At the DFT (r2SCAN) level, C on O's site near the interface of amorphous SiO2 on amorphous InGaZnO4 (model 2) (3.4 Å into the amorphous InGaZnO4 from interface 2) (remark: one site in one model; shallow levels aren't counted; includes a wider rearrangement of the stack; its depth differs with its charge) shows a stable charge state at the a-InGaZnO4 VBM of 6 e and a thermodynamically stable charge state for E_F at the a-InGaZnO4 CBM of 4 e.